{"formula": "MgSc2Fe", "sg": "P4/mmm", "case": "(110) surface, 4.4 Å film", "xc": "PBEsol", "density of states within about 0.2 eV of the Fermi energy [states/eV per atom]": 1.458, "spin polarization near the Fermi level [%]": -0.29, "largest local spin magnetic moment μ_spin [μB]": 0.725}
{"formula": "(100) Sr₂Ti₂AsSbOF₂ surface", "sg": "#107", "case": "4.0 Å film", "xc": "PBEsol", "EA [eV]": 3.22}
{"formula": "CoNiInSb", "sg": "#4", "xc": "PBEsol", "compression modulus [GPa]": 134}
{"formula": "Au₃Cu", "sg": "#221", "xc": "HSE12", "density of states within about 0.4 eV of the Fermi energy [states/eV per atom]": 0.225}
{"formula": "Cs4Cu2SbBi", "sg": "Amm2", "case": "neutral Cs vacancy (16-fold site), 32-atom cell", "xc": "PBEsol", "calculated maximum gap around the Fermi energy [eV]": 1.054, "calculated E_LUMO − E_HOMO [eV]": 0.000}
{"formula": "Zr2V3Ir", "sg": "R-3m", "xc": "r2SCAN", "cell length a [Å]": 5.182, "lattice parameter c [Å]": 12.78}
{"formula": "β1-Cu₃Al", "sg": "#225", "case": "gallium dopant on an aluminum site, 1 in 8", "xc": "PBEsol", "density of states within about 0.4 eV of the Fermi energy [states/eV per atom]": 0.273}
{"formula": "Sr₆TiMnSn₂O₁₄", "sg": "#38", "xc": "r2SCAN", "mean bond length at the Ti site for 6-fold coordination [Å]": 1.982}
{"formula": "Sr3As2", "sg": "P-3m1", "case": "Ge substituting for As, 1 in 12", "xc": "LDA", "remark": "doubtful", "M_tot per cell [μB]": 0.209, "largest local spin magnetic moment μ_spin [μB]": 0.108}
{"formula": "L12 AuCu3", "sg": "Pm-3m", "case": "Si substituting for Cu, 1 in 24", "xc": "HSE06", "density of states within about 0.4 eV of the Fermi energy [states/eV per atom]": 0.233}
{"formula": "CeOsSi₃", "sg": "#107", "case": "neutral silicon vacancy defect (5-fold site), 25-atom cell", "xc": "mBEEF", "remark": "doubtful: the result may have an error that comes from the set-up or the analysis", "density of states within about 0.4 eV of the Fermi energy [states/eV per atom]": 1.248}
{"formula": "Ti₄InSn", "sg": "#187", "xc": "PBEsol", "calculated energy gap [eV]": 0.00}
{"formula": "Zr₄Sn", "sg": "#74", "xc": "r2SCAN", "cell length a [Å]": 4.936, "b [Å]": 6.090, "lattice parameter c [Å]": 14.85}
{"formula": "CaMgAg5", "sg": "I-4m2", "xc": "BEEF-vdW", "density of states within about 0.4 eV of the Fermi energy [states/eV per atom]": 0.376}
{"formula": "Sc₂RuZn₂", "sg": "#139", "xc": "HSE06", "calculated energy gap [eV]": 0.00}
{"formula": "(110) La₃CuO₆ surface", "sg": "#10", "case": "6.3 Å film", "xc": "HSE06", "surface energy per unit area [J m-2]": 0.69}